* C1 Ge3 Pb4 [P-4m2], (001) biaxial strain, ε = -3%: HSE electronic density of states near the Fermi level (within about 0.2 eV) 0.177 states/eV per atom, strain energy per atom 13.01 meV per atom, average in-plane stress (tensile positive) -2.494 GPa
* Ba1 Ca1 Mo4 O8 [Amm2], under uniaxial strain of +1.2% in the [001] direction: GGA-PBEsol electronic density of states near the Fermi level (within about 0.4 eV) 0.310 states/eV per atom, strain energy per atom 1.303 meV per atom, tension-positive uniaxial stress 2.971 GPa